First-principles data

Calculations on AgMgGaSe3 (Cm) with r2SCAN+rVV10 yield a magnetic moment per atom of 0.00 μB per atom.
Calculations on orthorhombic hafnium vanadium oxide (HfV2O6) (Pbcn, orthorhombic) with HSE (remark: the magnetic order is undecided) yield a magnetic moment per atom of 0.22 μB per atom.
Calculations on orthorhombic barium yttrium cobalt oxide (BaY2CoO5) (Immm, orthorhombic) with r2SCAN+U yield a magnetic moment per atom of 0.00 μB per atom.
With r²SCAN, we obtain for orthorhombic vanadium oxide (V6O13) (Fmmm, orthorhombic) (remark: the magnetic order is undecided) a magnetic moment per atom of 0.00 μB per atom.
With HSEsol, we obtain for tetragonal barium sulfide (Ba2S3) (I41md, tetragonal) a magnetic moment per atom of 0.00 μB per atom.
Calculations on orthorhombic LiNiPO4 (Pnma, orthorhombic) with r2SCAN+U yield a magnetic moment per atom of 0.00 μB per atom.
Calculations on monoclinic NbAs3O8 (Pc, monoclinic) with r2SCAN+rVV10 yield a magnetic moment per atom of 0.00 μB per atom.
With GGA-PBEsol, we obtain for Li2HfWO6 (R3) a magnetic moment per atom of 0.00 μB per atom.
With r²SCAN, we obtain for monoclinic molybdenum chromium manganese boride (Mo3Cr2MnB4) (Pm, monoclinic) a magnetic moment per atom of 0.00 μB per atom.
Calculations on ZrCrAs2 (P-3m1) with r²SCAN yield a magnetic moment per atom of 0.00 μB per atom.
With r2SCAN+U, we obtain for MgFeGaO4 (P4122) a magnetic moment per atom of 0.00 μB per atom.
Calculations on tetragonal Sr2ScCrAsO3 (P4/nmm, tetragonal) with r²SCAN yield a magnetic moment per atom of 0.00 μB per atom.